Calculated properties

Compound  Case  Method  Remark  Initial-state O 1s core-level binding energy shift relative to the O average in the defect-free film [eV]  Initial-state contribution to the O 1s binding energy shift, referenced to the same atom with no defect present [eV]
amorphous phase of InGaZnO4 (3 K/ps quench)  O atom (bonded to 1 In, 1 Ga and 2 Zn; 3.44 Å from the defect) at an O vacancy (charge +2; the missing O was bonded to 2 Ga and 1 Zn; nearest metals Ga at 1.9 Å, Zn at 1.9 Å, Ga at 2.0 Å, Zn at 3.2 Å and Zn at 3.3 Å)  r2SCAN meta-GGA  not checked against measurements; a learned potential made the glass; without the cell's charged background, about 0.2 eV higher per unit of positive charge; with the core hole its sign may differ  0.33  -0.31